[r2SCAN with semicore states] amorphous In-Zn oxide (In:Zn = 1:5), Zn atom (bonded to 5 O at 1.97 to 2.33 Å), defect-free, quenched sample 3 (remark: such values missed their lab check; a learned potential made the glass): quadrupole coupling C_Q of ⁶⁷Zn = 34.5 MHz
[r2SCAN] a-InGaZnO (In:Ga:Zn = 5:1:6), Zn atom (bonded to 4 O; 3.31 Å from the defect) at an O vacancy holding two H (charge 0; as two H on metals; the missing O was bonded to 4 Zn; nearest metals Zn at 1.9 Å, Zn at 1.9 Å, Zn at 1.9 Å, Zn at 2.2 Å and Ga at 3.5 Å) (remark: such values missed their lab check; a learned potential made the glass): quadrupole coupling C_Q of ⁶⁷Zn = 20.4 MHz, field-gradient asymmetry η = 0.30
[r2SCAN] a-InGaZnO (In:Ga:Zn = 1:1:2), Zn atom (neighbours O at 1.92, 1.96, 2.06 and 2.09 Å; nearest metal Zn at 2.95 Å; 2.49 Å from the defect) at interstitial H (charge +1; as a hydroxyl; nearest metals Zn at 2.4 Å, Zn at 2.4 Å, Zn at 2.5 Å, In at 2.7 Å and Zn at 2.8 Å) (remark: such values missed their lab check; a learned potential made the glass; includes a lasting rearrangement of the glass): quadrupole coupling C_Q of ⁶⁷Zn = -21.2 MHz, field-gradient asymmetry η = 0.69
[LAK on r2SCAN geometries] a-InZnO (In:Zn = 1:2), Zn atom (bonded to 4 O at 1.92 to 2.02 Å), defect-free, quenched sample 6 (remark: such values missed their lab check; a learned potential made the glass): quadrupole coupling C_Q of ⁶⁷Zn = -15.8 MHz
[LAK on r2SCAN geometries] a-InZnO (In:Zn = 2:1), Zn atom (bonded to 4 O; 3.13 Å from the defect) at an O vacancy holding one H (charge +1; as H on metal; the missing O was bonded to 3 In and 1 Zn; nearest metals In at 2.0 Å, Zn at 2.2 Å, In at 2.2 Å, In at 2.7 Å and Zn at 3.3 Å) (remark: such values missed their lab check; a learned potential made the glass): quadrupole coupling C_Q of ⁶⁷Zn = 25.9 MHz
[HSE06 on r2SCAN geometries] a-InZnO (In:Zn = 1:3), Zn atom (bonded to 4 O; 3.07 Å from the defect) at an O vacancy with one H 3.4 Å away (charge -1; as H on metal; the missing O was bonded to 3 In and 1 Zn; the metals nearest to the vacant site are In at 1.7 Å, Zn at 2.0 Å, Zn at 2.2 Å, Zn at 2.7 Å and Zn at 3.0 Å) (remark: such values missed their lab check; a learned potential made the glass; it may ionize in a larger cell; metals trap two of the electrons, and in HSE06 such forms are almost never as stable as charge +1): quadrupole coupling C_Q of ⁶⁷Zn = 12.2 MHz
[r2SCAN] amorphous Ga-Zn oxide (Ga:Zn = 1:5), Zn atom (bonded to 3 O and 1 H; to 4 O without the defect; 1.90 Å from the defect) at an O vacancy holding one H (charge +1; as H on metal; the missing O was bonded to 1 Ga and 3 Zn; nearest metals Zn at 1.7 Å, Zn at 2.1 Å, Zn at 2.2 Å, Ga at 3.0 Å and Zn at 3.4 Å) (remark: such values missed their lab check; a learned potential made the glass): quadrupole coupling C_Q of ⁶⁷Zn = 33.3 MHz, field-gradient asymmetry η = 0.80
[LAK on r2SCAN geometries] a-InGaZnO (In:Ga:Zn = 2:1:3), Zn atom (bonded to 4 O; 3.89 Å from the defect) at an O vacancy (charge 0; the missing O was bonded to 1 In, 1 Ga and 2 Zn; nearest metals Zn at 1.6 Å, Zn at 1.6 Å, In at 2.0 Å, Ga at 2.3 Å and Zn at 3.3 Å) (remark: such values missed their lab check; a learned potential made the glass): quadrupole coupling C_Q of ⁶⁷Zn = 16.5 MHz
[HSE06 on r2SCAN geometries] a-InGaZnO (In:Ga:Zn = 1:4:1), Zn atom (bonded to 4 O; 3.13 Å from the defect) at an O vacancy holding one H (charge -1; as H on metal; the missing O was bonded to 1 In, 1 Ga and 1 Zn; nearest metals Zn at 2.2 Å, Ga at 2.2 Å, In at 2.5 Å, Ga at 2.8 Å and Zn at 3.1 Å) (remark: such values missed their lab check; a learned potential made the glass; it may ionize in a larger cell; metals trap two of the electrons, and in HSE06 such forms are almost never as stable as charge +1): quadrupole coupling C_Q of ⁶⁷Zn = -18.3 MHz
[HSE06 on r2SCAN geometries] a-InGaZnO (In:Ga:Zn = 2:1:2), Zn atom (bonded to 4 O; 3.81 Å from the defect) at an O vacancy holding one H (charge +1; as H on metal; the missing O was bonded to 1 In, 1 Ga and 1 Zn; nearest metals Ga at 1.9 Å, Zn at 2.2 Å, Zn at 2.7 Å, In at 3.0 Å and Ga at 3.7 Å) (remark: such values missed their lab check; a learned potential made the glass; the sign means little, as η is near 1): quadrupole coupling C_Q of ⁶⁷Zn = 22.5 MHz
[r2SCAN] a-InGaZnO (In:Ga:Zn = 1:3:6), Zn atom (neighbours O at 1.93, 2.03 and 2.32 Å; H at 1.62 Å; nearest metal Zn at 2.79 Å; 1.62 Å from the defect) at interstitial H (charge -1; as H on metal; nearest metals Zn at 1.6 Å, Zn at 1.8 Å, Ga at 2.5 Å, Zn at 3.1 Å and Zn at 3.3 Å) (remark: such values missed their lab check; a learned potential made the glass; usually not the lowest form at this charge): quadrupole coupling C_Q of ⁶⁷Zn = 31.3 MHz, field-gradient asymmetry η = 0.67
[r2SCAN with semicore states] a-InGaZnO (In:Ga:Zn = 1:3:2), Zn atom (bonded to 4 O at 1.86 to 2.01 Å), defect-free, quenched sample 6 (remark: such values missed their lab check; a learned potential made the glass): quadrupole coupling C_Q of ⁶⁷Zn = -23.6 MHz